Computed values

Formula & Symmetry & System & Method & Remark & Result \\
\hline
diamond cubic silicon & - & Ge–H defect pair (Ge$_{Si}$–H$_{i}$), charge 0, spin 1/2, about C3v symmetry, nucleus: Si with 4 Si at 2.34 to 2.36 Å, 5.66 Å from the atom with the most spin, mean of 3 alike & DFT-HSE06 & this charge is never the stable one; probably depends on the cell's size; the isotropic part lacks core polarization & isotropic ²⁹Si hyperfine coupling a -30.4 MHz; axial ²⁹Si hyperfine coupling b (A∥ = a + 2b) -0.99 MHz \\
4H-silicon carbide & - & interstitial Pt atom (Pt$_{i}$), total spin moment of 0 μB in the 0 charge state and 1 μB in the -1 charge state & DD-r2SCAN & such values missed their lab check & relaxation energy (charge 0, from the geometry of charge -1) 0.77 eV; Huang Rhys factor (charge 0, from the geometry of charge -1) 25; effective phonon energy (charge 0, along the 0/-1 configuration coordinate) 28 meV; effective phonon energy (charge -1, along the 0/-1 configuration coordinate) 30 meV; emission width at 0 K (hole capture at charge -1) 0.38 eV \\
w-Ga$_{0.75}$Sc$_{0.25}$N:Lu with Lu at 8.33% of cation sites & - & cell and ions relaxed to zero stress, single Ga$_{32}$Sc$_{12}$Lu$_{4}$N$_{48}$ SQS cell & DFT-r2SCAN & the same calculation in r2SCAN+rVV10 missed its lab check & optical permittivity perpendicular to c 5.76; optical permittivity along c 5.91 \\
w-GaN:B with B at 2.08% of cation sites & - & zero pressure, single Ga$_{47}$BN$_{48}$ SQS realization, uniform (no nucleation or domain walls) switching through the layered hexagonal structure & HSE06 on r2SCAN+rVV10 geometries & - & calculated band gap (at the transition state) 2.8 eV \\
freestanding Hf$_{0.5}$Zr$_{0.5}$O$_{2}$ membrane with (112) faces and 7 cation layers, derived from the tetragonal P42/nmc polymorph & - & indices based on a 3.6 × 3.6 × 5.2 Å unit cell, layered Hf/Zr ordering, bare surfaces & r2SCAN+rVV10 & this method missed its lab check; the film left that phase as it relaxed, and what it became depends on the search & change from the bulk in the spacing between cation layers 1 and 2 (counted from the surface, mean of both faces) -19.0 %; change from the bulk in the spacing between cation layers 2 and 3 (counted from the surface, mean of both faces) 15.8 %; change from the bulk in the spacing between cation layers 3 and 4 (counted from the surface, mean of both faces) -2.7 % \\
cubic nickel monoaluminide & Pm$\bar{3}$m, no. 221 & Ni vacancy (V$_{Ni}$) & r2SCAN + defect scattering theory & not checked against measurements & residual resistivity in the dilute limit 4.15 μΩ cm per at.% \\
alpha-quartz silica & P3$_{2}$21, no. 154 & Al–F defect pair (Al$_{Si}$–F$_{i}$), charge +1, spin 1/2, about C1 symmetry, nucleus: O with 1 Si at 1.62 Å and 1 Al at 1.69 Å, 2.63 Å from the atom with the most spin & DD-PBE0 on HSE06 geometries & a lower, rearranged state exists; HSE06, which gave the structure, may spread the hole too far & isotropic ¹⁷O hyperfine coupling a -18.7 MHz; axial ¹⁷O hyperfine coupling b (A∥ = a + 2b) -35.9 MHz; quadrupole coupling eQVzz/h of ¹⁷O 4.90 MHz; net spin on the atom (in its Voronoi cell) 0.208 electrons \\
reaction Ru(CH2CHCHCH2)(PhEt)* + O* → Ru(PhEt)* + CH2CHCHCH2O* on Ru(10-15) & - & PhEt: ethylbenzene & optB88-vdW//rev-vdW-DF2 & this method puts whole depositions too far uphill & reaction energy (each species adsorbed separately) -0.72 eV \\
periclase (magnesium oxide) & - & C-for-O substitution (C$_{O}$), charge +2, spin 1, about C2v symmetry, nucleus: Mg with 6 O at 2.02 to 2.38 Å, 3.18 Å from the atom with the most spin, mean of 2 alike & r2SCAN on HSE06 geometries & this charge is never the stable one & quadrupole coupling eQVzz/h of ²⁵Mg 6.84 MHz; net spin on the atom (in its Voronoi cell) 0.007 electrons \\
splitting of a free HfOBr$_{2}$ molecule into neutral HfOBr and Br fragments & - & - & PBE0-D3(BJ)//ωB97X-D3(BJ) & not checked against measurements & bond dissociation energy at 0 K 4.27 eV \\
fluorinated wurtzite-type ZnO(0001) terminated by 5.6 bridge-bonded F per nm², following 1:2 O-to-F exchange of 3.7 O per nm² & - & reaction O(surface) + 2 HF(g) → 2 F(surface) + H2O(g), 1.08 nm² surface cell & r2SCAN+rVV10 & not checked against measurements; the polar slab has an unscreened field & mean reaction energy (from zero up to this coverage) -1.79 eV; mean reaction energy (from 2.8 per nm² up to this coverage) -1.66 eV \\
Si-terminated PtSi(011) slab (axes b < a < c) carrying adsorbed SiH$_{3}$SiH$_{2}$SiH$_{2}$ & - & - & RPBE//rev-vdW-DF2 & the same calculation in rev-vdW-DF2 missed its lab check & formation energy (against SiH4(g) and H2(g)) -0.27 eV \\
amorphous form of InGaZnO$_{4}$ & - & In atom (bonded to 5 O; to 6 O without the defect; 2.22 Å from the defect) at an O vacancy (charge 0; the missing O was bonded to 3 In and 1 Ga; nearest metals Ga at 1.4 Å, In at 1.9 Å, In at 2.2 Å, In at 2.6 Å and Ga at 3.4 Å) & HSE06 on r2SCAN geometries & such values missed their lab check, which had only other elements; a learned potential made the glass & quadrupole coupling C_Q of ¹¹⁵In -81 MHz \\
bare (110) face of RuAl & - & W atom (in Cl4W; bonded to 4 Cl, and to 2 Ru and 2 Al of the surface) of reacted WCl6 (split into Cl4W (on Al and Ru) and 2 × Cl (on Al and Ru)), adsorption density 1.00 nm⁻² & r2SCAN ΔSCF on r2SCAN+rVV10 geometries & its lab check passed, but had no case like this; its calibration, in a metal, may not carry over; other products may be lower; less sure for a transition metal in a compound & core-level W 4f7/2 binding energy (from the Fermi level, calibrated to one measured line) 32.60 eV \\
amorphous indium-zinc oxide (1:5 In:Zn) & - & Zn atom (bonded to 4 O; 3.89 Å from the defect) at an O vacancy (charge +2; the missing O was bonded to 4 Zn; nearest metals Zn at 1.9 Å, Zn at 2.0 Å, Zn at 2.1 Å, Zn at 2.5 Å and Zn at 2.9 Å) & HSE06 on r2SCAN geometries & such values missed their lab check; a learned potential made the glass & quadrupole coupling C_Q of ⁶⁷Zn 22.8 MHz \\
(101) surface of anatase TiO$_{2}$, initially clean, following adsorption of 7.8 HBr nm⁻² & - & removal of one surface atom as H2O(g), 1.16 nm² surface cell & rev-vdW-DF2//r2SCAN+rVV10 & not checked against measurements; a rebuilt layer, which a real surface needn't reach; an upper bound & removal energy (at the easiest site found, with any ligands taken from the surface) 0.67 eV \\
alpha-germanium & - & interstitial O atom (O$_{i}$), chemical potentials referenced to the elemental phases & rev-vdW-DF2 with HSE06 band edges & an unsure finite-size correction; a lower state may be missing; not checked against measurements & formation energy with Fermi level in mid gap -1.24 eV; most stable charge with Fermi level in mid gap 0.00 e \\
m-hafnium oxide & - & interstitial Co atom (Co$_{i}$), charge +1, spin 1, about Ci symmetry, nucleus: Hf with 7 O at 2.08 to 2.26 Å and 1 Co at 2.48 Å, 2.48 Å from the atom with the most spin, mean of 2 alike & DFT-HSE06 & hardly checked against measurements for such a metal; the isotropic part lacks core polarization & isotropic ¹⁷⁷Hf hyperfine coupling a -6.26 MHz; axial ¹⁷⁷Hf hyperfine coupling b (A∥ = a + 2b) -0.49 MHz \\
hexagonal Ti$_{2}$AlC & P6$_{3}$/mmc, no. 194 & Cu-for-C substitution (Cu$_{C}$) & DFT-r2SCAN & not checked against measurements & solution energy (against bulk Cu and diamond) 5.95 eV \\
beta-silicon nitride & - & interstitial Ti atom (Ti$_{i}$), μ$_{tot}$(q = 0) = 2 μB, μ$_{tot}$(q = -1) = 1 μB, q = 0 in a metastable atomic configuration & DFT-r2SCAN & one charge is never the lowest (negative U); such energies were too low in their lab check & vertical emission energy if radiative (electron capture at charge 0) 1.20 eV; vertical photoionization energy (electron release from charge -1) 2.99 eV; vertical emission energy if radiative (hole capture at charge -1) 2.00 eV; vertical photoionization energy (hole release from charge 0) 3.79 eV \\
gas-phase reaction SiBr2 → SiBr + Br & - & - & ωB97M(2)//PBE0-D3(BJ) & - & bond dissociation enthalpy at 298 K 363.2 kJ/mol \\
interstitial H near the interface of orthorhombic Hf0.5Zr0.5O2(100) on amorphous Al2O3 & - & 2.5 Å into the amorphous Al2O3 from interface 2, bonded to 1 O at charge +1, bonded to 2 Al at charge -1 & DFT-HSE06 & one site in one model; this method missed its lab check; includes rebonding & mass-weighted displacement ΔQ between the charge states (+1/-1) 10.3 amu^½ Å \\
gas-phase reaction Si3H8 + NH3 → SiH2(SiH3)(NH2) + SiH4 & - & - & ωB97M(2)//PBE0-D3(BJ) & not checked against measurements; the barrier from the reactants' complex may be much higher & activation enthalpy at 298 K (one step, from separated reactants) 156.2 kJ/mol \\
CH$_{3}$Cl on Si-terminated TaSi$_{2}$(10$\bar{1}$2) & - & - & r2SCAN+rVV10//rev-vdW-DF2 & the same calculation in rev-vdW-DF2 missed its lab check & adsorption energy (negative if bound) -0.40 eV; formation energy (against CH4(g), HCl(g) and H2(g)) 0.54 eV \\
amorphous indium gallium zinc oxide with an atomic ratio of In:Ga:Zn = 3:1:2 & - & O atom (bonded to 2 In and 1 Ga; 3.08 Å from the defect) at interstitial H (charge +1; as a hydroxyl; nearest metals Zn at 2.4 Å, In at 2.5 Å, In at 2.7 Å, Ga at 3.0 Å and In at 3.0 Å) & HSE06 on r2SCAN geometries & such values missed their lab check; a learned potential made the glass & quadrupole coupling C_Q of ¹⁷O 5.37 MHz \\
hexagonal lanthanum oxide & P$\bar{3}$m1, no. 164 & interstitial N atom (N$_{i}$) & DFT-r2SCAN & - & distance from the N atom to its nearest neighbour, O (charge +3) 1.29 Å; distance from the N atom to its nearest neighbour, O (charge +2) 1.38 Å; distance from the N atom to its nearest neighbour, O (charge +1) 1.26 Å; distance from the N atom to its nearest neighbour, O (charge 0) 1.34 Å; distance from the N atom to its nearest neighbour, O (charge -1) 1.40 Å \\
reaction Ru(cyclo[CH2CHCHCHCHCH])(C6H6)* → Ru(C6H6)* + cyclo[CH2CHCHCHCHCH]* on Ru/Si-terminated CsCl-type RuSi(110) & - & - & harmonic transition-state theory on RPBE//rev-vdW-DF2 & - & log10 of the forward rate constant in s⁻¹ (200 °C) 6.8; log10 of the forward rate constant in s⁻¹ (300 °C) 8.2; log10 of the forward rate constant in s⁻¹ (400 °C) 9.1; log10 of the backward rate constant in s⁻¹ (300 °C, per site at unit coverages) -9.3 \\
substitutional Pd at a top-layer Si site of the Si-terminated C54-TiSi$_{2}$(111) surface & - & axes chosen so that a < b < c & rev-vdW-DF2 & this method missed its lab check on pure metals; the clean surface is partly reconstructed; metastable, as the impurity lies lower away from the site & substitution energy (Pd taken from solid Pd, Si returned to solid Si) 0.41 eV; segregation energy (from the like site 4.4 Å deep, negative if this site is favored) -0.29 eV \\
the gas-phase oxidative addition Mo(CO)5 + CH3CH2I → Mo(C2H5)I(CO)5 & - & - & ωB97X-D3(BJ) & a species has a lower, rearranged form & reaction entropy at 298 K and 1 bar -166.7 J/(mol K); zero-point contribution to the reaction enthalpy 2.7 kJ/mol \\
Ti + Sb system (two neutral atoms in free space) & - & lowest-energy state found, with respect to the isolated atoms & scalar-relativistic r2SCAN & not checked against measurements & interaction energy (0.25 Å apart) 11417.1 eV; interaction energy (0.3 Å apart) 7372.9 eV; interaction energy (0.35 Å apart) 4969.6 eV; interaction energy (0.4 Å apart) 3485.1 eV; interaction energy (0.45 Å apart) 2529.1 eV; interaction energy (0.5 Å apart) 1884.4 eV \\
gaseous Co(tBu-dad) & - & name: (1,4-di-tert-butyl-1,4-diazabutadiene)cobalt & ωB97M-V//ωB97X-D3(BJ) & a ground state's spin is unsure; not a one-electron transition, so may not be a spectrum's first strong band & change in the anion's energy on relaxing from the neutral's geometry -0.26 eV \\
gaseous CoF & - & name: cobalt monofluoride & ωB97M-V//ωB97X-D3(BJ) & a ground state's spin is unsure; spin-contaminated & ground-state spin multiplicity 3 \\